crystal & space group & system & functional & result & lab value \\
\hline
Mg(OH)2 & Cmc21 & - & rev-vdW-DF2 & density 2.46 g/cm³; energy above competing phases 33 meV/atom & Mg(OH)2 (brucite, P-3m1): density 2.4 g/cm³ \\
Mg2Bi2Si2O9 & Pbam & - & r2SCAN meta-GGA & density 5.84 g/cm³; energy above competing phases 37 meV/atom; cohesive energy 5.32 eV/atom & - \\
FrCsSe2 & Imm2 & - & r2SCAN meta-GGA & density 4.24 g/cm³; energy above competing phases 2 meV/atom & - \\
MnAuZn intermetallic & I4mm & - & r2SCAN meta-GGA & density 11.18 g/cm³; cohesive energy 2.94 eV/atom; states at Fermi level 0.214 per eV per atom & - \\
CuSiB6S2 & P-1 & - & r²SCAN+rVV10 & density 3.13 g/cm³; cohesive energy 5.48 eV/atom & - \\
V8O7Cl2 & P-3m1 & - & r²SCAN+rVV10 & density 5.11 g/cm³; cohesive energy 5.78 eV/atom & - \\
iridium ditelluride & P-3m1 & spin-paired calculation & r2SCAN meta-GGA & density 9.88 g/cm³; cohesive energy 4.20 eV/atom; states at Fermi level 0.60 per eV per atom & IrTe2 (P-3m1): density 10.3 g/cm³ (X-ray density) \\
Mn2Ba2GeAs3 & Pm & - & r2SCAN meta-GGA & density 5.56 g/cm³; energy above competing phases 82 meV/atom; cohesive energy 3.76 eV/atom; states at Fermi level 0.10 per eV per atom & - \\
MnH2P2O7 & C2/c & - & r²SCAN+U & density 2.96 g/cm³; energy above competing phases -16 meV/atom & - \\
Li11Mn2Br2Cl13 & Immm & - & r²SCAN+U+rVV10 & density 2.55 g/cm³ & - \\
vanadium technetium fluoride (VTcF6) & R-3 & - & r²SCAN+U & density 4.06 g/cm³; energy above competing phases -10 meV/atom & - \\
potassium iron fluoride (K3Fe2F7) & I4/mmm & - & r2SCAN meta-GGA & density 3.37 g/cm³; energy above competing phases 30 meV/atom; cohesive energy 4.23 eV/atom & - \\
cesium chromium antimonide (CsCr3Sb5) & Amm2 & - & r2SCAN meta-GGA & density 5.71 g/cm³; energy above competing phases 104 meV/atom; cohesive energy 2.80 eV/atom; states at Fermi level 0.60 per eV per atom & - \\
zirconium titanium oxide (Zr2TiO3) & P-62m & - & r²SCAN+U & density 6.32 g/cm³; energy above competing phases 100 meV/atom; states at Fermi level 0.04 per eV per atom & - \\
RaMnCrO4 & Cc & - & r2SCAN meta-GGA & density 5.58 g/cm³; energy above competing phases 114 meV/atom; cohesive energy 5.16 eV/atom & - \\
rubidium calcium iron phosphide (RbCaFe4P4) & P4/mmm & - & r2SCAN meta-GGA & density 4.43 g/cm³; energy above competing phases 9 meV/atom; cohesive energy 4.11 eV/atom; states at Fermi level 0.42 per eV per atom & - \\